{"formula": "yttrium gallium nitride Y3GaN", "sg": "#221", "xc": "DFT (PBEsol)", "bulk resistivity at room temperature [uOhm cm]": 25.1}
{"formula": "Ta2Nb2AsP3", "sg": "#25", "xc": "AM05", "D(E) averaged from about 0.2 eV below to about 0.2 eV above EF [states/eV per atom]": 0.119}
{"formula": "intermetallic LaPdCu4", "sg": "#65", "xc": "DFT (PBEsol)", "bulk elastic modulus [GPa]": 125}
{"formula": "Cs2K3NaH4F2", "sg": "#5", "case": "+0.5% equibiaxial strain in (001)", "xc": "r2SCAN+SOC", "calculated smallest direct gap [eV]": 3.627}
{"formula": "Mg2CdZnO4", "sg": "P-4m2", "xc": "PBEsol on HSE06 bands+SOC", "direction-averaged μe at room temperature [cm²/(V s)]": 152.7, "mobility of electrons within the basal plane at room temperature [cm²/(V s)]": 150.6, "c-axis electron mobility μn (300 K) [cm²/(V s)]": 157.0, "electron mobility at room temperature averaged over directions in the strained plane [cm²/(V s)]": 150.6, "out-of-plane electron mobility at room temperature under in-plane strain [cm²/(V s)]": 157.0}
{"formula": "Ba2ErPO6", "sg": "Fm-3m", "case": "+1.6% uniaxial strain along [110]", "xc": "OFR2", "atomic volume [A^3/atom]": 12.8}
{"formula": "TaWMoP3", "sg": "Cm", "xc": "hybrid DFT (HSE06)", "calculated energy gap [eV]": 0.00}
{"formula": "ZrAgCu4", "sg": "F-43m", "xc": "AM05", "D(E) averaged from about 0.2 eV below to about 0.2 eV above EF [states/eV per atom]": 0.556}